formula & space group & system & method & remark & result \\
\hline
hexagonal In2NP & P-6m2, hexagonal & - & rev-vdW-DF2 & - & volume 24.9 Å3/atom \\
trigonal ScIn2YN4 & P3m1, trigonal & (11-20) in-plane biaxial strain of -3% & r²SCAN & - & out-of-plane strain ε⊥ for the (11-20) orientation 3.548 % \\
Hf3GeO8 & Cmmm & at 12 GPa & r²SCAN & - & unit-cell parameter a 6.946 angstrom; unit cell dimension b 9.820 angstrom; c-axis length 3.463 angstrom; D_calc 10.35 g/cm3; mean nearest-neighbour distance 2.088 angstrom; d_min(O–first shell) 2.058 angstrom \\
Ga4P3Sb & R3m & - & GFN1-xTB (tight binding) & without LO-TO splitting & ω_max(Γ) 338 cm^-1 \\
trigonal MgCuO2 & P3m1, trigonal & - & MACE-MPA-0 (machine-learned potential) & - & G_VRH 28.77 GPa; Young's modulus E in the Hill approximation 80.12 GPa; C11 180.5 GPa; C12 121.2 GPa; C13 95.03 GPa; C33 148.6 GPa \\
PbGe2Si5 & R3m & - & GFN1-xTB (tight binding) & - & DOS within ~0.2 eV of EF 0.209 states/eV per atom; G_VRH 25.79 GPa; Young's modulus E in the Hill approximation 68.02 GPa; C11 95.86 GPa; C12 40.33 GPa; C13 44.04 GPa \\
monoclinic HfZrTi2O8 & Pm, monoclinic & ε_[010] = +0.75%, uniaxial & HSE06+D3(BJ) & - & theoretical VBM–CBM gap 4.29 eV \\
rhombohedral alumina & R-3, rhombohedral & (0001) in-plane biaxial strain of -1.5% & mBJ & - & average electron effective mass 0.43 m_0 \\